Simulation summary

Calculations on nitrogen incorporated in place of oxygen in the amorphous InGaZnO4 network (O site, original bond lengths 1.82 Å (Ga), 2.01 Å (Zn), 2.11 Å (In)) with HISS (remark: a learned potential made the glass; not checked against measurements, and a related check on crystals missed; one site in one model) yield a (1+/1-) thermodynamic transition level below the conduction band edge of 1.33 eV and a (1+/1-) thermodynamic transition level above the valence band edge of 1.92 eV.